DFT results

RPBE ΔSCF on r2SCAN+rVV10 geometries gives a Si atom (in ClH2Si; bonded to 2 H and Cl, and to 3 Ta of the surface) of the adsorbed product of the step SiH2Cl2 → SiH2Cl* + Cl* on bare Ta(110) (coverage 0.81 per nm²) (remark: not checked against measurements; the product may have lower forms) a core-level Si 2p3/2 binding-energy shift (relative to Si bonded to 2 H and 2 Cl in gaseous SiH2Cl2, after adding the adsorbate-free surface's work function) of -3.92 eV.